B3LYP-D4/C-PCM with 12 explicit outer waters gives aqueous [Ru(C6H18N4)(H2O)2]³⁺ (octahedral, doublet, ligand bound by 4 amine N; ligand, in any protonation state: triethylenetetramine) a mean bond length from Ru to the ligand's amine N of 2.102 Å, a mean bond length from Ru to water of 2.075 Å, a number of hydrogen bonds donated to the outer waters of 8 and a number of hydrogen bonds accepted from the outer waters of 1.